First-principles data

[DFT-PBEsol] ordered PtGe0.5Si0.5, thin film exposing the (100) face, about 7 Å thick (on the ordered crystal's own axes), with Sn for the outermost Ge: density of states within about 0.2 eV of the Fermi energy = 0.366 states/eV per atom
[DFT (LDA)] LiZn, thin film exposing the (111) face, about 14 Å thick, with Cd for the outermost Zn: density of states within about 0.2 eV of the Fermi energy = 0.429 states/eV per atom
[DFT-r2SCAN] N3V2Zr (10-10) in No. 164, 7.8 Å film: density of states within about 0.2 eV of the Fermi energy = 0.497 states/eV per atom
[revPBE] MoIr in R-3m, (10-10) surface, 5.5 Å film: density of states within about 0.2 eV of the Fermi energy = 1.131 states/eV per atom
[DFT-PBEsol] FePbRu2 (110) in No. 225, 8.8 Å film: density of states within about 0.2 eV of the Fermi energy = 1.170 states/eV per atom, spin polarization near the Fermi level = 30.02 %, largest local spin magnetic moment μ_spin = 2.886 μ_B
[DFT-r2SCAN] ordered Hf0.5Zr0.5H2 (010) in No. 12, 7.0 Å film: density of states within about 0.2 eV of the Fermi energy = 0.328 states/eV per atom
[DFT-r2SCAN] Al2GeNi9 (0001) in No. 164, 6.1 Å film: density of states within about 0.2 eV of the Fermi energy = 0.824 states/eV per atom, spin polarization near the Fermi level = -51.03 %, largest local spin magnetic moment μ_spin = 0.457 μ_B
[DFT-PBE] GeNiPt (100) in No. 119, 5.8 Å film (remark: doubtful): density of states within about 0.2 eV of the Fermi energy = 0.384 states/eV per atom
[LDA (VWN)] CoPt2Ni in Pmmm, (110) surface, 8.6 Å film: density of states within about 0.2 eV of the Fermi energy = 1.264 states/eV per atom, spin polarization near the Fermi level = -49.63 %, largest local spin magnetic moment μ_spin = 1.941 μ_B
[r2SCAN+D4] ZnAg3 in P63/mmc, (0001) surface, 11.6 Å film (remark: doubtful): density of states within about 0.2 eV of the Fermi energy = 0.327 states/eV per atom
[PW91] Pb3Ge2Si in P3m1, (11-20) surface, 9.0 Å film (remark: doubtful): density of states within about 0.2 eV of the Fermi energy = 0.144 states/eV per atom
[DFT-PBE] Ti2MoSi6 in C222, (001) surface, 13.0 Å film: density of states within about 0.2 eV of the Fermi energy = 0.613 states/eV per atom
[DFT-PBE] CHfN2Ti2 (110) in No. 139, 4.4 Å film: density of states within about 0.2 eV of the Fermi energy = 0.494 states/eV per atom
[DFT-PBEsol] AlIn2P3 (10-10) in No. 164, 6.5 Å film: density of states within about 0.2 eV of the Fermi energy = 0.117 states/eV per atom
[WC] CNbV in No. 156: density of states within about 0.2 eV of the Fermi energy = 0.586 states/eV per atom, avg. Fermi velocity vF = 2.413 10⁵ m/s
[DFT-PBEsol] Co2P2ReW (100) in No. 31, 5.7 Å film (remark: doubtful: the average over energy may be far from the value at the Fermi level itself, and can even change the other way): density of states within about 0.2 eV of the Fermi energy = 0.911 states/eV per atom
[DFT-r2SCAN] B20 RhGe in P213, (001) surface, 7.3 Å film: density of states within about 0.2 eV of the Fermi energy = 0.586 states/eV per atom
[AM05] BiLa2 (100) in No. 139, 4.6 Å film: density of states within about 0.2 eV of the Fermi energy = 2.054 states/eV per atom
[DFT-PBE] AsAuClLi (010) in No. 59, 11.9 Å film: density of states within about 0.2 eV of the Fermi energy = 0.225 states/eV per atom
[DFT (LDA)] W2MoSi6 in Immm, (001) surface, 14.5 Å film: density of states within about 0.2 eV of the Fermi energy = 0.435 states/eV per atom
[DFT-PBEsol] L12 TiZn3 (111), 8.9 Å film: density of states within about 0.2 eV of the Fermi energy = 0.806 states/eV per atom
[PBE+D3] LiCd in R-3m: density of states within about 0.2 eV of the Fermi energy = 0.360 states/eV per atom, avg. Fermi velocity vF = 9.763 10⁵ m/s
[DFT-PBEsol] NiPdSi2 (100) in No. 31, 10.2 Å film: density of states within about 0.2 eV of the Fermi energy = 0.366 states/eV per atom
[DFT-PBE] dicobalt boride (Co2B) in No. 140, (101) facet, 8.1 Å film: density of states within about 0.2 eV of the Fermi energy = 1.179 states/eV per atom, spin polarization near the Fermi level = -58.11 %, largest local spin magnetic moment μ_spin = 1.315 μ_B
[PBE+rVV10L] GaTaTe4 in No. 10, 2D sheet, 1 layer: density of states within about 0.2 eV of the Fermi energy = 0.387 states/eV per atom
[DFT-r2SCAN] CoNiSi2 (010) in No. 26, 5.7 Å film: density of states within about 0.2 eV of the Fermi energy = 0.685 states/eV per atom
[PBE+D3(BJ)] CuO2Sn in No. 99, 2D sheet, 2 layers (remark: doubtful: the k-mesh, or the interpolation on it, may be too coarse): density of states within about 0.2 eV of the Fermi energy = 0.328 states/eV per atom
[DFT-r2SCAN] MnP-type nickel monosilicide (001) in No. 62, 11.3 Å film: density of states within about 0.2 eV of the Fermi energy = 0.377 states/eV per atom
[DFT-PBEsol] α-diplatinum silicide (101), 9.9 Å film: density of states within about 0.2 eV of the Fermi energy = 0.309 states/eV per atom
[DFT-r2SCAN] Cu2MnSn (001) in No. 63, 8.6 Å film: density of states within about 0.2 eV of the Fermi energy = 0.360 states/eV per atom, largest local spin magnetic moment μ_spin = 4.083 μ_B
[DFT (LDA)] hcp In in P63/mmc, (0001) surface, 10.5 Å film: density of states within about 0.2 eV of the Fermi energy = 0.343 states/eV per atom
[DFT-PBE] PbSr (010) in No. 63, 12.2 Å film: density of states within about 0.2 eV of the Fermi energy = 0.411 states/eV per atom